Measurements on CaO (Fm-3m) find a band gap of 7.09 eV (rock-salt). When rock-salt CaO (Fm-3m) is calculated with an optimally tuned hybrid, the calculated band gap is 6.37 eV.
We ran r2SCAN+rVV10 with HSE06 band edges on rhombohedral BaSnF₆ (112̄0) covered by pyrite-type PdSb₂ (100) (remark: this method failed a lab check: a barrier's change between two metals on one substrate) and found that its electron barrier is 1.34 eV and its hole barrier is 6.41 eV.
We ran DFT-r2SCAN on the (201) surface of Zr2Nb2C3 (C2/m) and found that its work function is 3.48 eV.
When V3Mo3Ge2 (R32) is calculated with r2SCAN+rVV10, the density is 8.70 g/cm³, the energy above competing phases is -55 meV/atom, the cohesive energy is 5.50 eV/atom and the states at Fermi level is 0.39 per eV per atom.
We ran r2SCAN+rVV10 on trigonal La₂O₃ (0001)/monoclinic HgCdO₂ (111̄) and found that its work of separation is 0.937 J/m², its shortest distance across is 2.27 Å and its interface dipole is 0.0688 eV.
We ran r2SCAN+rVV10 with HSE06 band edges on the yellow TlI (010)/monoclinic Y₂Si₂O₇ (010) heterojunction and found that its valence offset (film less substrate) is 2.21 eV and its conduction offset (film less substrate) is -2.16 eV.
We ran r2SCAN+rVV10 on body-centered cubic Na (110)/half-Heusler YPtSb (110), lattice match 2 (remark: this method failed a lab check: work of separation) and found that its work of separation is 1.07 J/m².
When a film of a-Al₀.₉Hf₀.₁O₁.₁₃N₀.₂₈ on GaN is calculated with DFT-r2SCAN (remark: a learned potential made the glass), the insulator density is 3.78 g/cm³ and the insulator's optical permittivity is 3.19.
We ran r2SCAN+rVV10 on tetragonal NbPd₃ (101)/tetragonal Ta₂Si (101) and found that its work of separation is 4.52 J/m², its shortest distance across is 2.39 Å and its contact potential is 0.410 eV.
We ran r2SCAN+rVV10 with HSE06 band edges on Im-3m Mo(110) on P42/nmc ZrO2(100) (remark: this method failed a lab check: a barrier's change between two metals on one substrate) and found that its electron barrier is 1.39 eV and its hole barrier is 4.31 eV.
When Ca3AsI3 (I4132) is calculated with DFT-r2SCAN, the electronic permittivity by r2SCAN is 4.64.
We ran DFT-r2SCAN on Hf₂GaC (No. 194) and found that its volume is 16.2 Å³/atom.
We ran r2SCAN+rVV10 on orthorhombic Cu₂SnTe₃ (010)/tetragonal AgInS₂ (101) and found that its shortest distance across is 2.29 Å and its interface dipole is -0.635 eV.
When hexagonal BeO (101̄0)/tetragonal Ga₂Te₅ (121) is calculated with r2SCAN+rVV10, the work of separation is 0.534 J/m², the shortest distance across is 2.03 Å and the interface dipole is -0.141 eV.
When the hexagonal GaN (101̄0)/rhombohedral RbTbSe₂ (101̄1) heterojunction is calculated with r2SCAN+rVV10 with HSE06 band edges (remark: 4f levels left out), the valence offset (film less substrate) is -0.972 eV and the conduction offset (film less substrate) is -0.311 eV.
When P6/mmm ScB2(0001) on Pm-3m SrTiO3(100), fit 3 is calculated with r2SCAN+rVV10 (remark: this method failed a lab check: work of separation), the work of separation is 2.74 J/m².